Simulation summary

Compound & Symmetry & Case & Method & Remark & Formation energy E_f [eV] \\
\hline
intermetallic Ag2CuAl3 & No. 156 & neutral H in an interstitial position, 24-site supercell, all Δμ = 0 relative to the elemental phases & DFT-PBEsol & doubtful: it includes the strain energy of another functional's geometry & 0.56 \\
intermetallic Cu2Cd5 & No. 194 & neutral H in an interstitial position, supercell of 28 atoms, under cadmium-rich conditions & PET-OMAD-S (machine-learned potential) & - & 0.41 \\
ordered GaSe0.625S0.375 & No. 8 & neutral vacancy on the Se sublattice (site 1 of 5), 32-site supercell, all Δμ = 0 relative to the elemental phases & PBE+D3(BJ) & - & 2.88 \\
ordered Ge2.5Si0.5N4 & No. 216 & neutral vacancy on the Ge sublattice (4-fold site), 28-site supercell, all Δμ = 0 relative to the elemental phases & revPBE+D3(BJ) & doubtful: it includes the strain energy of another functional's geometry & 8.85 \\
chromium silicide (CrSi) & No. 198 & neutral H in an interstitial position, supercell of 32 atoms, under chromium-rich conditions & DFT-PBEsol & - & -0.03 \\
vanadium tungsten molybdenum silicide (VWMoSi6) & No. 42 & neutral C in an interstitial position, 27-site supercell, all Δμ = 0 relative to the elemental phases & DFT-PBE & - & 3.41 \\
magnesium hafnium tantalum oxide (MgHfTa2O8) & No. 3 & neutral H in an interstitial position, 24-site supercell, all Δμ = 0 relative to the elemental phases & DFT-PBE & - & 1.66 \\
Bi2Sb2SeTe5 & - & neutral Te-on-Bi antisite in a sheet, 20-site supercell, all Δμ = 0 relative to the elemental phases & r²SCAN+rVV10 & doubtful: it includes the strain energy of another functional's geometry & 1.34 \\
zirconium tantalum carbide (ZrTa2C3) & No. 164 & neutral vacancy on the C sublattice (next to 3 Ta and 3 Zr), 24-site supercell, all Δμ = 0 relative to the elemental phases & PET-OMat-S (machine-learned potential) & - & 0.86 \\
tantalum tungsten molybdenum selenide (TaWMo2Se8) & No. 25 & neutral vacancy on the Mo sublattice (site 1 of 2), 24-site supercell, all Δμ = 0 relative to the elemental phases & optB88-vdW & doubtful: it includes the strain energy of another functional's geometry & 3.49 \\
tantalum niobium nitride (TaNbN) & No. 157 & neutral B in an interstitial position, 27-site supercell, all Δμ = 0 relative to the elemental phases & DFT-PBE & - & 0.80 \\
intermetallic CoCu2Al3 & No. 123 & neutral Co-on-Al antisite (next to 6 Al and 8 Cu), 24-site supercell, all Δμ = 0 relative to the elemental phases & DFT-PBEsol & - & 0.30 \\
Ga2Al5As5Sb2 & No. 160 & neutral Sb-on-Al antisite (site 3 of 5), 42-site supercell, all Δμ = 0 relative to the elemental phases & PET-MAD-S 1.6 (machine-learned potential) & - & 2.79 \\
InGa2P2Bi & No. 156 & neutral Bi-on-Ga antisite (next to 3 Bi and 1 P), 24-site supercell, all Δμ = 0 relative to the elemental phases & MACE-MPA-0 (machine-learned potential) & - & 1.11 \\
calcium manganese silicide (CaMnSi) & No. 129 & neutral vacancy on the Mn sublattice, 24-site supercell, all Δμ = 0 relative to the elemental phases & DFT-PBEsol & - & 1.43 \\
lithium beryllium arsenide (LiBeAs) & No. 129 & neutral vacancy on the Be sublattice, 48-site supercell, all Δμ = 0 relative to the elemental phases & DFT-PBE & - & 1.15 \\
GaAl3PAs3 & No. 160 & neutral vacancy on the As sublattice (site 2 of 3), 32-site supercell, all Δμ = 0 relative to the elemental phases & DFT (LDA) & doubtful: it includes the strain energy of another functional's geometry & 4.21 \\
3C-SiC & F-43m & neutral Si-on-C antisite, 54-atom cell, Si-rich & DFT-PBE & doubtful: it includes the strain energy of another functional's geometry & 4.50 \\
lead aluminum tin oxide (PbAl2SnO6) & No. 146 & neutral Al-on-Pb antisite, 40-site supercell, all Δμ = 0 relative to the elemental phases & DFT-r2SCAN & - & -2.25 \\
Zr2GeSiO8 & I-4 & neutral O vacancy (next to 1 Ge), 24-atom cell, from the pure elements & MACE-MPA-0 (machine-learned potential) & - & 3.98 \\
Zn5SSe3Te & Imm2 & neutral Se vacancy (site 2 of 3), 30-atom cell, from the pure elements & DFT-PBE & - & 3.47 \\
ZrTiH4 & C2/m & neutral O interstitial, 24-atom cell, from the pure elements & DFT-PBEsol & - & -2.95 \\
Zn3S2Se & Cm & neutral S vacancy (site 1 of 2), under +1.2% of biaxial strain in the (11-20) plane ({110} on the underlying cubic axes), 24-atom cell, from the pure elements & DFT (LDA) & doubtful: it includes the strain energy of another functional's geometry & 4.46 \\
ordered InP0.25Sb0.75 & No. 25 & neutral vacancy on the In sublattice (next to 4 Sb), 32-site supercell, all Δμ = 0 relative to the elemental phases & DFT-PBEsol & doubtful & 1.80 \\